First-principles data

When Zr(NEtMe)4 adsorbed on hydroxylated hexagonal La2O3(0001), with 10.0 OH per nm² (not dissociated, surface concentration 0.83E14 cm-2) is calculated with r2SCAN+rVV10 (remark: one of several forms of this termination; the surface is metastable, as it has a lower form; a bond of the surface opens), the shortest adsorbate–surface N–La distance is 2.76 Å, the shortest adsorbate–surface Zr–O distance is 2.27 Å, the minimum H-bond length, surface O-H···N (H···acceptor distance) is 1.70 Å, the largest Zr-N bond length change, adsorbed minus free molecule is 0.261 Å, the maximum adsorption-induced C–C bond length change is 0.015 Å and the largest C-N bond length change, adsorbed minus free molecule is 0.013 Å. When the gas-phase dissociative ionization e⁻ + SnMe3(OSiMe3) → SnMe2(OSiMe3) + CH3⁺ + 2 e⁻ is calculated with PBE0-D3(BJ)//ωB97X-D3(BJ) (remark: not checked against measurements), the thermodynamic energy threshold E_thr at 0 K is 12.86 eV. We ran HSE06-D3//r2SCAN+rVV10 on AlCl3 adsorbed on Br-terminated Si(100)-(2×1) with one Br per dimer atom (not dissociated, surface concentration 0.85E14 cm-2) (remark: not checked against measurements) and found that its E_ads (vs. ½ Al2Cl6) is 0.08 eV. We ran r2SCAN on r2SCAN+rVV10 geometries on the Er_Li point defect in R3c LiNbO3, located at the 180° domain wall with wall plane (11-20) (Y domain wall, defect in charge state +2 at fractional (0.25, 0.25, 0.25) of the non-polar rhombohedral parent cell, 82 Å² of wall area per defect) (remark: not checked against measurements) and found that its domain-wall motion barrier without the defect, for the same wall area is 0.214 eV.